First-principles data

When an O atom (bonded to S, and to Ti of the surface) of intact adsorbed SOCl2 on bare TiN(100) (coverage 0.86 per nm²) is calculated with r²SCAN+rVV10 (remark: partly dissociated, with a bond stretched by over 18%; at best metastable, as a reacted form is lower), the d(O–S) is 1.55 angstrom, the O–Ti bond length to the surface is 1.96 angstrom and the z − z(top heavy atom of the adsorbate-free surface) is 2.0 angstrom.